Si(110) with a single hydrogen atom chemisorbed on each first-layer silicon atom, etch step (*Si)(*SiH)2SiF + HF(g) → (*SiH)2SiF2 + *SiH (HF breaking the Si-Si back bond), 1.25 nm² cell by transition-state theory on HSE06-D3(BJ)//r²SCAN+rVV10 with a ωB97M-V cluster correction (remark: r2SCAN+rVV10 missed its lab check on barriers) => log10 of the rate of passage through the TS in s⁻¹ per free site from the gas-phase reactant at 1 Torr and 25 °C -23.9, log10 of the rate of passage through the TS in s⁻¹ per free site from the gas-phase reactant at 1 Torr and 250 °C -12.3, log10 of the rate of passage through the TS in s⁻¹ per free site from the gas-phase reactant at 1 Torr and 600 °C -6.0, decadic logarithm of the barrier-crossing rate constant in s⁻¹ from the adsorbed state at 25 °C -18.6, decadic logarithm of the barrier-crossing rate constant in s⁻¹ from the adsorbed state at 250 °C -5.5